First-principles data

Formula & Space group & Functional & Remark & Result & measured \\
\hline
SrGd$_2$Fe$_2$O$_7$ & P4$_2$/mnm & HSE06 & - & ΔH$_f$ -2.74 eV per atom & - \\
Li$_4$SnS$_4$ & I222 & PBEsol & - & volume per atom 20.0 Å^3/atom & - \\
EuNi$_2$Si$_2$ & I4/mmm & PBE & - & volume per atom 15.8 Å^3/atom & - \\
Cu$_3$Mn$_2$O$_6$ & C2/m & r2SCAN & the magnetic order is undecided & magnetic moment per atom 0.00 μB per atom & - \\
Co2Ni4B3 & I4/mcm & r2SCAN & - & ΔH$_f$ -0.24 eV per atom & - \\
Ba$_4$HgCdP$_4$ & Cm & DD-RSH-CAM with spin-orbit coupling & - & calculated difference between the lowest direct and fundamental band gaps (E$_{dir}$ − E$_g$) in DD-RSH-CAM 0.00 eV & - \\
LiSrAgC4 & P1 & HSE06 & - & calculated VBM–CBM gap 3.74 eV & - \\
Rb$_2$LiScBr$_6$ & Fm$\bar{3}$m & r2SCAN & - & mass per unit volume 3.78 g/cm³; decomposition energy (negative if stable) 4 meV/atom; atomization energy per atom 3.47 eV per atom & - \\
ThO$_2$ & P4/nmm & PBE & - & ΔH$_f$ -3.65 eV per atom & ThO2 (fluorite, Fm-3m): formation enthalpy -1226 kJ/mol, or -4.236 eV/atom \\
NdCuS$_2$ & P2$_1$/c & PBE & 4f moments left out & magnetic moment per atom 0.00 μB per atom & - \\
HoV$_2$Ru$_4$Ge$_2$ & P4/mmm & PBE & 4f levels left out & calculated VBM–CBM gap 0.00 eV & - \\
NaBi(IO$_3$)$_4$ & P1 & PBE & - & mass per unit volume 4.96 g/cm³; decomposition energy (negative if stable) 29 meV/atom & - \\